Task: estimate the PW91 result for KNa (Pm-3m) (remark: doubtful: it includes the strain energy of another functional's geometry).
Answer: mixing energy relative to Na and K in the Im-3m structure 16.26 meV per atom